{"compound": "intermetallic ScZrBi", "space_group": "I4/mmm", "system": "hafnium-on-zirconium substitution (Hf_Zr), 1 in every 10 substituted", "method": "DFT-PBEsol", "substitution energy [eV]": 0.32}
{"compound": "L12 Pt3Sn", "space_group": "Pm-3m", "system": "Cd substituting for Sn, 1 in 8", "method": "BLYP", "density of states within about 0.4 eV of the Fermi energy [states/eV per atom]": 0.419}
{"compound": "barium lanthanum germanide BaLaGe2", "space_group": "Cmcm", "method": "MACE-MPA-0 (machine-learned potential)", "bulk elastic modulus [GPa]": 35}
{"compound": "Ge6SiC", "space_group": "R3m", "system": "(11-20) surface, 9.5 Å film", "method": "HISS", "calculated lowest direct bandgap [eV]": 0.576}
{"compound": "RbO3", "space_group": "P21/c", "system": "(001) surface, 7.4 Å film", "method": "EV93", "electron affinity [eV]": 2.99}
{"compound": "Ga3Al3P4As2", "space_group": "Cm", "system": "neutral Ga-on-As antisite (site 2 of 2), 36-atom cell", "method": "optB88-vdW", "remark": "doubtful: the moment doesn't fit the electron count, so bands are partly filled on this k-mesh", "M_tot per cell [μB]": 0.820, "maximum local spin moment [μB]": 0.139}
{"compound": "Ti2VGe2", "space_group": "P4/mbm", "method": "DFT-PBEsol", "frequency of the lowest Γ-point optical mode (negative values denote imaginary frequencies) [cm^-1]": 129.8}
{"compound": "intermetallic Ti2V2Mn", "space_group": "I4/mmm", "system": "(110)-oriented surface, t_film = 6.4 Å", "method": "DFT-PBEsol", "density of states within about 0.2 eV of the Fermi energy [states/eV per atom]": 1.595, "spin polarization near the Fermi level [%]": -17.17, "maximum local spin moment [μB]": 1.565}
{"compound": "Hg4CdSe4Te", "space_group": "I-4m2", "method": "DFT-r2SCAN", "a-axis lattice constant [Å]": 4.442, "c-axis lattice parameter [Å]": 31.08, "mass density [g/cm^3]": 7.356, "average distance from each atom to its closest neighbor [Å]": 2.697, "shortest nearest-neighbor distance [Å]": 2.668}
{"compound": "Ti4GaSn", "space_group": "P-6m2", "system": "(11-20) surface, 9.2 Å film", "method": "DFT-PBEsol", "calculated band-gap energy [eV]": 0.00}
{"compound": "intermetallic RhSn2", "space_group": "Fm-3m", "method": "DFT-HSE06", "calculated band-gap energy [eV]": 0.00, "experimental value": "RhSn2 (C16, I4/mcm): band gap = 0 eV (a metal, no gap)"}
{"compound": "barium titanium tin oxide Ba2TiSnO6", "space_group": "Fm-3m", "system": "nitrogen-on-oxygen substitution (N_O), 1 in every 24 substituted", "method": "HSE03", "M_tot per cell [μB]": 1, "maximum local spin moment [μB]": 0.716}
{"compound": "TaHf2Se4Te2", "space_group": "P3m1", "system": "neutral tantalum monovacancy (V_Ta), 36 atoms/cell", "method": "DFT-r2SCAN", "density of states within about 0.4 eV of the Fermi energy [states/eV per atom]": 0.243}
{"compound": "Mg2PdAu6", "space_group": "C2/m", "system": "(010) surface, 3.9 Å film", "method": "rev-vdW-DF2", "remark": "doubtful: it includes the strain energy of another functional's geometry", "E_surf [J/m²]": 1.35}
{"compound": "La4Sn3PbO4", "space_group": "I4mm", "method": "SevenNet-0 (machine-learned potential)", "formation enthalpy [eV atom⁻¹]": -2.21}
{"compound": "indium gallium aluminum sulfide InGa2AlS6", "space_group": "C2/c", "system": "neutral indium-on-aluminum antisite defect (In_Al), 40 atoms per supercell, pure elements as reference", "method": "r²SCAN+D3(BJ)-ATM", "defect formation energy [eV]": 1.15}